{"compound": "Mo1 Se4 Ti1", "space_group": "Cm", "system": "nanosheet, layer count 2", "method": "HSE06+D3(BJ)", "theoretical energy band gap [eV]": 0.00}
{"compound": "ordered PbS₀.₆₂₅Se₀.₃₇₅", "space_group": "P2/m", "system": "selenium-site phosphorus (site 1 of 2), sublattice concentration 1/6", "method": "HSE06", "remark": "doubtful", "total magnetic moment per cell [μ_B]": 0.000, "maximum site-projected spin moment [μ_B]": 0.000}
{"compound": "Ni4 Pt5", "system": "(001) slab, ~8 Å slab cut parallel to {210} of the cubic parent structure, with Au occupying the outermost Ni sites", "method": "MVS", "near-Fermi-level density of states (DOS, window half-width ≈ 0.2 eV) [states/eV per atom]": 0.838, "spin polarisation near the Fermi level [%]": -60.61, "maximum site-projected spin moment [μ_B]": 0.882}
{"compound": "Fe2 Pd1 Ti3 (110)", "space_group": "P4/mmm", "system": "10.1 Å thick film", "method": "r2SCAN", "work function Φ [eV]": 4.34}
{"compound": "ordered Ta₁.₅Nb₀.₅O₅", "space_group": "Cm", "system": "oxygen-site nitrogen (site 8 of 8), doped with 5% nitrogen", "method": "r2SCAN", "remark": "doubtful", "maximum site-projected spin moment [μ_B]": 0.544}
{"compound": "B3 Cs1 H3", "space_group": "Fm-3m", "system": "neutral cesium interstitial, 28-atom cell, chemical potentials of the pure elements", "method": "MACE-MPA-0 (machine-learned potential)", "formation enthalpy [eV]": 4.25}
{"compound": "HfAuCuIn", "space_group": "F-43m", "system": "(110) surface, 6.9 Å film", "method": "r²SCAN+SOC", "near-Fermi-level density of states (DOS, window half-width ≈ 0.2 eV) [states/eV per atom]": 0.664}
{"compound": "Mo4 Nb5 (10-10)", "space_group": "P-3m1", "system": "7.8 Å thick film", "method": "r²SCAN+SOC", "near-Fermi-level density of states (DOS, window half-width ≈ 0.2 eV) [states/eV per atom]": 0.873}
{"compound": "ordered Zr₀.₅Ti₀.₅Te₂", "space_group": "P2/m", "method": "r²SCAN+rVV10", "near-Fermi-level density of states (DOS, window half-width ≈ 0.4 eV) [states/eV per atom]": 0.390}
{"compound": "Sn2Ge2STe3", "space_group": "Cm", "method": "r2SCAN", "photon energy at which the absorption coefficient reaches 10 μm⁻¹ [eV]": 0.746, "reflectance R at λ = 589 nm [%]": 70.20, "refractive index n (λ = 589 nm)": 4.617, "extinction coefficient at 589 nm": 5.515, "refractive index n (λ = 193 nm)": 1.240, "extinction coefficient at 193 nm": 1.964}
{"compound": "Ba1 Ga1 Li1 P2", "space_group": "C2/m", "method": "r2SCAN", "theoretical direct gap Eg,dir [eV]": 0.992}
{"compound": "ordered Hf₀.₅Zr₀.₅IBrCl", "space_group": "C2", "method": "r²SCAN+D3(BJ)", "formation energy from the elements [eV/atom]": -1.71}
{"compound": "In2HfCl2Br4", "space_group": "C2/m", "system": "(001) surface, 11.9 Å film", "method": "HISS+SOC", "theoretical energy band gap [eV]": 4.08}
{"compound": "ScNbAs", "space_group": "P4/nmm", "system": "Ti substituting for Sc, 1 in 8", "method": "HSE06", "near-Fermi-level density of states (DOS, window half-width ≈ 0.4 eV) [states/eV per atom]": 0.382}
{"compound": "ScZrS", "space_group": "P4/nmm", "system": "(100) surface, 5.4 Å film", "method": "MACE-MPA-0 (machine-learned potential)", "surface energy γ [J m⁻²]": 1.18}
{"compound": "Ti3WAl2", "space_group": "P4/mmm", "system": "neutral W vacancy, 24-atom cell, from the pure elements", "method": "r²SCAN+D3(BJ)-ATM", "formation enthalpy [eV]": 2.60}
{"compound": "Ni2 Pd1 (10-10)", "space_group": "P-3m1", "system": "6.7 Å thick film", "method": "r2SCAN", "work function Φ [eV]": 4.69}
{"compound": "Cd1 Li2 S4 Si1", "space_group": "I-4", "system": "silicon-site indium, sublattice concentration 1/4", "method": "SCAN", "remark": "doubtful: it includes the strain energy of another functional's geometry", "substitution energy E_sub [eV]": 2.31}
{"compound": "bismuth orthoborate (BiBO₃)", "space_group": "P2₁/c", "system": "bismuth-site arsenic, sublattice concentration 1/8", "method": "MACE-MPA-0 (machine-learned potential)", "substitution energy E_sub [eV]": 0.98}
{"compound": "ordered La₂AsTe₀.₅S₀.₅", "space_group": "Imma", "system": "neutral missing lanthanum atom (next to 3 As, 1 S and 2 Te), 32-atom cell, chemical potentials of the pure elements", "method": "AM05", "remark": "doubtful: it includes the strain energy of another functional's geometry", "formation enthalpy [eV]": 3.32}
{"compound": "Se1 Te5 Zn6", "space_group": "Pmm2", "system": "zinc-site aluminum (site 1 of 4), sublattice concentration 1/12", "method": "vdW-DF-cx", "remark": "doubtful: it includes the strain energy of another functional's geometry", "substitution energy E_sub [eV]": 0.79}
{"compound": "Au1 Pt2 Zn7 (11-20)", "space_group": "P3m1", "system": "4.3 Å thick film", "method": "r²SCAN+D3(BJ)-ATM+SOC", "remark": "doubtful", "near-Fermi-level density of states (DOS, window half-width ≈ 0.2 eV) [states/eV per atom]": 0.338}
{"compound": "Ir1 Si2 Y2", "space_group": "C2/m", "system": "iridium-site manganese, sublattice concentration 1/6", "method": "v2-sregTM", "near-Fermi-level density of states (DOS, window half-width ≈ 0.4 eV) [states/eV per atom]": 0.603}
{"compound": "Pt3Bi4Te2", "space_group": "P31m", "system": "I substituting for Te, 1 in 6", "method": "HSE06", "substitution energy E_sub [eV]": 0.41}
{"compound": "RuIr", "space_group": "I41/amd", "system": "Au substituting for Ir, 1 in 16", "method": "r2SCAN", "remark": "doubtful", "substitution energy E_sub [eV]": 1.33}
{"compound": "Au1 O8 Rb1 S2", "space_group": "P-1", "system": "neutral gold interstitial, 36 atoms/cell", "method": "PBEsol+SOC", "total magnetic moment per cell [μ_B]": 0.968, "maximum site-projected spin moment [μ_B]": 0.462, "largest single-atom μ_orb (magnitude) [μ_B]": 0.134}
{"compound": "delafossite YCuO₂", "space_group": "R-3m", "system": "yttrium-site lanthanum, sublattice concentration 1/7", "method": "r2SCAN", "unit-cell edge length a [Å]": 3.577, "c [Å]": 16.99, "average distance from the dopant site to its 6 nearest neighbors [Å]": 2.420, "relative variation of the volume per atom [%]": 2.471}
{"compound": "Ag2 Cu1 S4 Sb1", "space_group": "I-42m", "system": "sulfur-site arsenic, sublattice concentration 1/16", "method": "r2SCAN", "near-Fermi-level density of states (DOS, window half-width ≈ 0.4 eV) [states/eV per atom]": 0.223}
{"compound": "Br2 N3 S2 V1", "space_group": "P-1", "system": "neutral sulfur-on-nitrogen antisite (site 2 of 3), 32 atoms/cell", "method": "HSE06+D3(BJ)", "total magnetic moment per cell [μ_B]": 1}
{"compound": "Ag2 Sc1 Y3 (101)", "space_group": "P4/mmm", "system": "13.6 Å thick film", "method": "rMS-RPBEl", "near-Fermi-level density of states (DOS, window half-width ≈ 0.2 eV) [states/eV per atom]": 1.127}
{"compound": "Mg6Sn5Bi", "space_group": "C2/m", "system": "Zn substituting for Sn (site 3 of 3), 1 in 10", "method": "r2SCAN", "near-Fermi-level density of states (DOS, window half-width ≈ 0.4 eV) [states/eV per atom]": 0.357}
{"compound": "A15 V₃Pd", "system": "palladium-site arsenic, sublattice concentration 1/8", "method": "HSE06", "near-Fermi-level density of states (DOS, window half-width ≈ 0.4 eV) [states/eV per atom]": 0.681}